1. GaIn3Ca2Te8 (space group No. 6), ε_biax = +3.6% in the (010) plane, all other strains zero: hybrid DFT (HSE06) calculated E_gap 1.58 eV
2. In2Al2YLa (space group No. 164): DFT (LDA) electronic DOS in a window of about ±0.2 eV centered on the Fermi energy 0.516 states/eV per atom
3. Ca2Cs2AsSb (space group No. 99): DFT-PBEsol volume 38.7 Å3/atom
4. VCd2O4 (space group No. 12): hybrid DFT (HSE06) highest Γ-point phonon frequency of the simulation cell 726.1 cm^-1, maximum local spin moment 0.866 μ_B
5. CuSrSi (space group No. 194): DFT-PBEsol resistivity ρ at 300 K 22.9 micro-ohm cm
6. PbInScCl6 (space group No. 149): HSE06+BSE electron–hole binding energy of the lowest direct excitonic state 0.864 eV, photon energy of the first optically allowed exciton resonance 3.533 eV, refractive index at λ = 589 nm from the Bethe–Salpeter equation 2.137
7. HfReSi (space group P-62m): BEEF-vdW E_f -0.78 eV atom⁻¹
8. Co2BaSbAs (space group No. 107): hybrid DFT (HSE06) (remark: doubtful: the cells may be in different spin or electronic states, so their differences needn't come from the stated change) E_f -0.29 eV atom⁻¹